crystal	space group	method	remark	energy relative to the P42/mnm order [meV/atom]
magnesium antimonate	P-421m, no. 113	PBE+D3(BJ)	doubtful: it includes the strain energy of another functional's geometry	125.9
Cr2VO6	Cmmm, no. 65	r²SCAN	doubtful: it includes the strain energy of another functional's geometry	4.696